gas-phase reaction Hf(CH3)2Cp2 + cyclo[OSiH2OSiH2] → Hf(OSiH2OSiH2(cyclo[CHCHCHCHCH]))(CH3)2Cp, second reactant: a molecular model of a siloxane ring of two Si; surface modeled: silica | r2SCAN-D4//ωB97X-D3(BJ) (remark: not checked against measurements) | H(TS) − H(separated reactants) at 298 K on the singlet (S = 0) surface: 58.9 kJ/mol
gas-phase reaction W(NtBu)2(OtBu)2 → W(NtBu)2(OH)(OtBu) + Me2C=CH2 | r2SCAN-D4//ωB97M-V (remark: not checked against measurements) | enthalpy of activation at 298 K (one step): 192.4 kJ/mol
gas-phase reaction La(iPr-fmd)3 + H2O → La(OH)(iPr-fmd)2 + HiPr-fmd, iPr-fmd: N,N'-diisopropylformamidinato | ωB97M(2)//PBE0-D3(BJ) (remark: not checked against measurements; the saddle lies below the separated products; the reactants first form a complex; the barrier from the reactants' complex may be much higher) | enthalpy of activation, ΔH‡, at T = 298 K for a single step, with separated reactants as the zero of enthalpy: -56.2 kJ/mol
the gas-phase reaction BH2N(C(CH3)(NCH(CH3)2))(CH(CH3)2) → CH3CH(CH3)NC(CH3)NC(CH3)CH3 + BH3 | r2SCAN+rVV10//PBE0-D3(BJ) (remark: the same calculation in ωB97M-V missed its lab check on main-group barriers; the saddle lies below the separated products) | activation enthalpy at 298 K (one step): 103.1 kJ/mol
addition MoO2Cl2(g) + NH3(g) → MoO(NH2)(OH)Cl2(g) | ωB97M-V//ωB97X-D3(BJ) (remark: not checked against measurements) | H(TS) − H(separated reactants) at 298 K on the singlet (S = 0) surface: 98.2 kJ/mol
gas-phase reaction Co(MeCp)2 + HF → Co(MeCp)F + MeCpH | r2SCAN-D4//PBE0-D3(BJ) (remark: not checked against measurements; the saddle lies below the separated products; a ground state's spin is unsure; the products need a change of spin; the barrier from the reactants' complex may be much higher) | enthalpy of activation, ΔH‡, at T = 298 K for a single step, with separated reactants as the zero of enthalpy: 67.2 kJ/mol
the gas-phase protolysis In(CH3)3 + N2H4 → In(NH2NH)(CH3)2 + CH4 | PBE0-D3(BJ)//ωB97X-D3(BJ) (remark: the same calculation in ωB97M-V missed its lab check on activation energies) | H(TS) − H(separated reactants) at 298 K on the singlet (S = 0) surface: 58.3 kJ/mol
gas-phase reaction Rh(allyl)3 + NH3 → Rh(allyl)2(NH2) + propene | PBE0-D3(BJ) (remark: not checked against measurements; the barrier from the reactants' complex may be much higher) | enthalpy of activation, ΔH‡, at T = 298 K for a single step, with separated reactants as the zero of enthalpy: 133.5 kJ/mol | ΔS‡ (298 K, 1 bar), one step, relative to separated reactants: -142 J/(mol K)
gas-phase protolysis Pt(CH3)2(cod) + CH3OH → Pt(CH3O)(CH3)(cod) + CH4, cod: 1,5-cyclooctadiene | ωB97M-V//ωB97X-D3(BJ) (remark: this method missed its lab check on activation energies) | H(TS) − H(separated reactants) at 298 K on the singlet (S = 0) surface: 123.5 kJ/mol
the gas-phase ligand exchange SiH(CH3)3 + BH3 → SiH2(CH3)2 + BH2CH3 | ωB97M-V//ωB97X-D3(BJ) (remark: not checked against measurements) | H(TS) − H(separated reactants) at 298 K on the singlet (S = 0) surface: 45.3 kJ/mol
gas-phase reaction Rh(MeCp)(chd) + NH3 → Rh(NH2)(chd) + MeCpH, chd: 1,3-cyclohexadiene | ωB97M(2)//PBE0-D3(BJ) (remark: not checked against measurements; the saddle lies below the separated products; the barrier from the reactants' complex may be much higher) | enthalpy of activation, ΔH‡, at T = 298 K for a single step, with separated reactants as the zero of enthalpy: 175.2 kJ/mol
homogeneous gas-phase silylation step MoO2Br2 + SiHCl3 → MoO2(SiCl3)Br + HBr | r2SCAN-D4//ωB97X-D3(BJ) (remark: not checked against measurements) | H(TS) − H(separated reactants) at 298 K on the singlet (S = 0) surface: 165.4 kJ/mol